{"compound": "ordered Cd0.5Hg0.5S", "space_group": "P3m1", "method": "HSE06@PBE", "calculated bandgap [eV]": 1.13}